Calculated properties

[r2SCAN] AlAs8Ga7 (F-43m), molybdenum replacing aluminum, ordered alloy: net atomic charge of Mo from Bader analysis, defect charge state +1 = 0.94 e, net atomic charge of Mo from Bader analysis, defect charge state -1 = 0.70 e
[PBEsol] Ta (tantalum metal) (Im-3m), Re solute substituting for Ta at the edge dislocation with Burgers vector 1/2⟨111⟩, 1/2⟨111⟩(110) slip system, dislocation line along ⟨112⟩, one defect every 8.0 Å along the dislocation: shortest interatomic distance to Re in the bulk crystal = 2.78 Å, q_Löwdin(Re), bulk = 0.18 e
[r²SCAN+rVV10] shorted metal-ferroelectric-metal structure of Pca2_1 Hf0.5Zr0.5O2(111) with Ru(0001) as top and bottom electrodes, 6 cation planes thick, ordered alloy, hcp Ru strained to fit the film, abrupt single-domain model, polarization counted from cubic fluorite, with Mo in place of all the outermost cations and 1 O added for each outermost cation at its top interface, polarized away from the top interface, at the interface that the polarization points away from (remark: not checked against measurements; the film reconstructed here): density of atomic contacts across the interface between film-side O and electrode-side Ru = 19.9 per nm², length of the shortest contact between oxygen in the film and ruthenium in the electrode = 1.92 Å, avg. contact length, film O to electrode Ru = 2.07 Å, density of atomic contacts across the interface between film-side Mo and electrode-side Ru = 2.2 per nm², length of the shortest contact between molybdenum in the film and ruthenium in the electrode = 3.53 Å, avg. contact length, film Mo to electrode Ru = 3.53 Å
[r2SCAN] amorphous indium-gallium oxide (1:5 In:Ga), O atom (bonded to 1 In and 2 Ga; 3.94 Å from the defect) at interstitial H (charge +1; as a hydroxyl; nearest metals Ga at 2.4 Å, Ga at 2.5 Å, Ga at 2.6 Å, Ga at 3.0 Å and Ga at 3.4 Å) (remark: such values missed their lab check; a learned potential made the glass): NQCC C_Q for ¹⁷O = 6.47 MHz, η (EFG) = 0.36
[rev-vdW-DF2] Sc in place of one N atom 4.3 Å below the TiN(100) surface, Sc relaxes off the site: height of the scandium atom over the uppermost atoms of the pristine surface = -3.52 Å, off-centre displacement of the scandium atom = 1.02 Å, distance between Sc and the closest Ti atom = 2.12 Å, distance between Sc and the closest N atom = 2.21 Å, net charge on scandium (Bader partitioning) = 0.61 e, largest host-lattice atomic displacement u_max = 0.64 Å
[rev-vdW-DF2] H loss from Si2H6* to give SiH3SiH2* and H* on the Si-terminated (10-12) facet of NbSi2 already carrying 16.3 F adatoms per nm², in-plane cell area 1.53 nm² (remark: this method missed its lab check on clean surfaces' barriers; the layer has a lower arrangement that the search missed; the surface itself rearranges; the layer rearranges into a higher form than its reference, and a lower one may exist; may include a further rebuilding of the surface): Ea,app (from the gas-phase reactant) = 1.25 eV
[RPBE//r²SCAN+rVV10] non-crystalline SiO2 with free OH at an areal density of 1.4 nm⁻², etch step (*O)2Si(OH)2 + H2O(g) → (*O)Si(OH)3 + *OH (H2O breaking the Si-O back bond, with a neighbouring group of the surface as the proton's relay; once the site has reacted with 1 H2O), Si site with initial Si-O bond lengths of 1.61, 1.63, 1.63 and 1.64 Å, cleavage of the 1.63 Å bond, 1.45 nm² surface cell (remark: not checked against measurements; one patch of a glass that a learned potential made; one site of one small amorphous model; other bonds change too; the surface is metastable, as it has a lower form): energy of reaction (infinitely separated reactants to product) = 1.10 eV
[r²SCAN-D4//ωB97X-D3(BJ)] product complex (PC) for Nb(CH3O)5 + HI → Nb(CH3O)4I + CH3OH (protolysis, gas phase), 2S+1 = 1 (remark: not checked against measurements): H − H(separated reactants) at 298 K = -92.8 kJ mol⁻¹
[PBE0-D3(BJ)/SMD//B3LYP-D4] Ge–N bond breaking by HF(aq) aided by H3O⁺(aq) at an oxidized germanium nitride surface (cluster model: GeF3-NHGe(OH)3), 3 extra explicit H2O, [preassociated etchant] = 1 M, associative mechanism (remark: this method missed its lab check; rough, as its top isn't a saddle): Gibbs free energy barrier at 25 °C (largest rise from the reactants or any preceding minimum) = 43.3 kJ mol⁻¹, log10(k_Eyring/s⁻¹) per bond at 25 °C with 1 mol/L pre-associated etchant = 5.2
[r²SCAN on HSE06 geometries] β-Ga2O3 (C2/m), Fe on Ga's site next to Hf on Ga's site, charge +1, spin 5/2, on the Ga site with 6 O at a mean 2.00 Å and the Ga site with 6 O at a mean 2.00 Å, about C1 symmetry, nucleus: Ga with 4 O at 1.83 to 1.86 Å, 3.29 Å from the atom with the most spin (remark: the isotropic part lacks core polarization; in a test radical the isotropic part was over 25% off the all-electron value): Fermi contact term for ⁶⁹Ga = 6.77 MHz, dipolar hyperfine coupling T(⁶⁹Ga) (A∥ = A_iso + 2T) = 0.88 MHz
[PBEsol ΔSCF on r²SCAN+rVV10 geometries] fluorinated monoclinic HfO2(-111) surface (18.3 F/nm²), surface Hf atom (bonded to 5 F and 3 O; 2.1 Å below the adsorbate-free surface's top heavy atom; one of 2 alike) beside intact adsorbed TiCl4, coverage 0.76 × 10¹⁴ cm⁻² (remark: its lab check passed, but had no case like this; the surface is metastable, as it has a lower form; partly dissociated, with a bond stretched by over 18%; a bond of the surface opens; less sure for a transition metal in a compound): Hf 4f7/2 CLS relative to the substrate component = 0.44 eV
[RPBE//rev-vdW-DF2] reaction Mo(CH2CHCH2)Cp(CO)2* + O* → Mo(CH2CHCH2)Cp(CO)* + CO2* on Mo(321) (remark: an adsorbate's ring lies on the surface, and has nearly left its metal; the barrier may be too low, as DFT didn't follow the whole path): barrier height from the separately adsorbed reactants = 2.29 eV
[RPBE on r²SCAN+rVV10 geometries] short-circuited TiN(111)/Hf0.5Zr0.5O2(001)/TiN(111) capacitor with a polar Pca2_1 film and Ti-terminated electrodes, 8 cation planes thick, ordered alloy, rock-salt TiN strained to fit the film, abrupt single-domain model, polarization counted from cubic fluorite, with W in place of the metal of the electrode's first plane at its top interface (remark: not checked against measurements; such voltages were far off in lab checks, mostly with the wrong sign): built-in voltage (ΦBn,top − ΦBn,bottom)/q at D = 0 = 0.75 V
[r2SCAN] SnS-structured monolayer SnTe, +2% strain in the ZZ direction, AC lattice constant fixed, relaxed from a polar geometry (remark: not checked against measurements): valence-band maximum (VBM) vs. vacuum above the slab = -4.485 eV, conduction band minimum relative to the top vacuum level = -3.389 eV
[rev-vdW-DF2] Ge(100)-(2×1), with one H on each dimer atom, ordered monolayer of the alkene C9H10 (Ge-H* + R-CH=CH2 → Ge-CH2CH2R*, R = benzyl), 3.13 molecules per nm², 2 per cell (remark: this kind of calculation missed its lab check): SAM thickness (uncoated surface's top atom to molecules' top atom, H atoms excluded) = 6.0 Å
[CCSD(T)//ωB97X-D3(BJ)] gas-phase dissociative electron attachment e⁻ + BCl2(OtBu) → BCl(OtBu) + Cl⁻ (remark: not checked against measurements): Eth (thermochemical, 0 K) = 1.52 eV
[LDA on PBEsol geometries] Al3Sc (Pm-3m), randomly placed Ru atoms on Al sites, 12.0 per 100 lattice sites, or 16% of the Al sites: N(EF) = 0.47 states/(eV atom)
[r²SCAN+rVV10 on rev-vdW-DF2 geometries] bare Au(111), ordered monolayer of the amine C18H39N (R-NH2 → RNH2*, R = octadecyl), 4.58 molecules per nm², 1 per cell (remark: this kind of calculation missed its lab check; such changes were mostly too negative; without the herringbone reconstruction): ΔΦ = -2.62 eV
[PBEsol ΔSCF on r²SCAN+rVV10 geometries] hydroxylated wurtzite ZnO(0001), with 5.6 bridging OH per nm², C atom (in C3H7O; bonded to 3 H and C; one of 2 alike) of reacted iPrOH (split into C3H7O (on Zn) and H (on O)), coverage 0.92 per nm² (remark: not checked against measurements; the slab has an unscreened polarization field; other products may be lower): C 1s BE shift relative to C bonded to 3 H and C in isolated gas-phase IPA, 2-atom average = -2.53 eV
[LDA on r²SCAN+rVV10 geometries] free-standing (001) slab of polar orthorhombic (Pca21) ZrO2 with 6 cation layers, polar axis c, 1×2 cell, with 2 × (OH⁻ added on the positive face and H⁺ added on the negative face), doped with 1 N for O and 1 F for O per 53 Å² cell, dopants in the outermost cation layer at the polarization's negative face (remark: the same calculation in r2SCAN+rVV10 missed its lab check): segregation energy E_seg relative to the slab center (negative = favorable) = -1.495 eV per N
[HSE06 on r²SCAN geometries] amorphous gallium-zinc oxide (1:1 Ga:Zn), Ga atom (bonded to 4 O; 1.97 Å from the defect) at an O vacancy (charge +2; the missing O was bonded to 2 Ga and 1 Zn; nearest metals Ga at 2.0 Å, Ga at 2.1 Å, Zn at 2.5 Å, Ga at 3.3 Å and Ga at 3.4 Å) (remark: such values missed their lab check; a learned potential made the glass): quadrupole interaction constant C_Q of the ⁷¹Ga nucleus = 39.7 MHz
[r2SCAN] cubic scandium(III) oxide, zirconium replacing scandium, 6-fold O-coordinated Sc site, mean distance 2.12 Å, total magnetic moment 1 μB for q = 0 and 0 μB for q = -1 (remark: one charge is never the lowest (negative U); from an extrapolated curve; such barriers missed their lab check, and real ones can be far lower): ΔEb for e⁻ capture (Marcus), initial charge state 0 = 0.18 eV
[r2SCAN] Ti interstitial in a-W39Si23N38, relaxed from the largest voids, site-averaged (remark: this method missed its lab check; a learned potential made the glass; an estimate, as the glass settled further at some sites; the glass settled further at some sites; single hops understate the barrier to diffusion): transition-state solution energy for the easiest hop, relative to bulk titanium = 0.05 eV
[PBEsol ΔSCF on r²SCAN+rVV10 geometries] bare Co(0001), surface Co atom (bonded to 9 Co, and to O of the adsorbate; 0.1 Å above the adsorbate-free surface's top heavy atom; one of 4 alike) beside the adsorbed product of the step O2 → O* + O* (O2 dissociates at its O-O bond), coverage 1.19 per nm² (remark: the product may have lower forms; about the mean of a spin-split line): Co 2p3/2 CLS relative to the substrate component = 0.03 eV
[PBE0-D3(BJ)//ωB97X-D3(BJ)] gas-phase dissociative electron attachment e⁻ + Zr(OMe)4(PH3) → Zr(OMe)3(PH3)⁻ (as loosely held pieces) + OCH3 (remark: not checked against measurements): Eth (thermochemical, 0 K) = 4.39 eV
[HSE06 ΔSCF on r²SCAN geometries] β-trisilicon tetranitride (P6_3/m), pair made of carbon replacing silicon and titanium replacing silicon, charge -2, atom: N with 1 C at 1.41 Å, 1 Si at 1.69 Å and 1 Ti at 1.92 Å, 1.4 Å from the defect (remark: such values missed their lab check; the ground state's spin is unsure): nitrogen 1s core-electron binding energy minus its value at the same site in the defect-free lattice = -1.47 eV, ΔEB(N 1s) relative to the perfect-crystal N site average = -1.37 eV
[G0W0@ωB97X-D3(BJ)//ωB97X-D3(BJ)] gaseous RuEt(CO)2, name: dicarbonyl(ethyl)ruthenium (remark: not checked against measurements): BE of occupied level 13 (levels counted from the highest, degeneracies grouped) = 15.9 eV, BE of occupied level 14 (levels counted from the highest, degeneracies grouped) = 16.0 eV, BE of occupied level 15 (levels counted from the highest, degeneracies grouped) = 18.5 eV, BE of occupied level 16 (levels counted from the highest, degeneracies grouped) = 20.3 eV, BE of occupied level 17 (levels counted from the highest, degeneracies grouped) = 24.6 eV, BE of occupied level 18 (levels counted from the highest, degeneracies grouped) = 34.3 eV
[HSE06 on r²SCAN geometries] In-Ga-Zn oxide (amorphous, 2:1:2 metal atomic ratio), Zn atom (bonded to 5 O; 3.52 Å from the defect) at interstitial H (charge +1; as a hydroxyl; nearest metals Ga at 2.4 Å, Zn at 2.4 Å, Ga at 2.9 Å, Zn at 3.0 Å and In at 3.3 Å) (remark: such values missed their lab check; a learned potential made the glass): QCC C_Q for Zn-67 = -14.7 MHz
[r²SCAN ΔSCF on r²SCAN+rVV10 geometries] p(2×2)-O/Ir(111) (0.25 ML, fcc hollow), Cl atom (bonded to Si, and to Ir of the surface) of intact adsorbed SiCl2, coverage 0.98 × 10¹⁴ cm⁻² (remark: not checked against measurements; a bond of the surface opens): Cl 2p3/2 binding energy shift relative to Cl bonded to Si in gas-phase SiCl2 (work function of the adsorbate-free surface added) = -1.75 eV, Cl 2p3/2 BE shift, initial-state part (adsorbate-free surface WF added, reference: Cl bonded to Si in gas-phase SiCl2) = 1.01 eV, electronic relaxation part of the work-function-corrected chlorine 2p3/2 XPS shift vs. Cl attached to Si in SiCl2 vapour (Φ of the adsorbate-free surface added) = -2.76 eV
[r2SCAN] TaSi2 (tantalum disilicide) (P6_222), interstitial carbon atom, most stable position, C coordination: 2 Si + 1 Ta: minimum C-Si distance = 1.76 Å, minimum C-Ta distance = 2.00 Å, distance between the C atom and the closest Si site of the perfect lattice = 1.47 Å
[rev-vdW-DF2] Al(N(CH3)2) adsorbed on Al/Cu-terminated θ-CuAl2(101): net adsorbate charge (Bader partitioning of the electron density) = -0.06 e, Δφ on adsorption at 1.41 nm² per adsorbate = -0.65 eV, harmonic ν_max of the adsorbate = 2993 cm⁻¹
[r²SCAN-D4/SMD//B3LYP-D4] aqueous Si(OH)2F-OSi(OH)3 + H2F3⁻ reaction (Si–O cleavage, SiO2 cluster model), associative attack at 1 molar etchant, with 3 more water molecules included explicitly (remark: this method missed its lab check; the change with temperature is unreliable): log10 k (Eyring, per bond, k in s⁻¹, 80 °C, 1 M etchant) = 8.0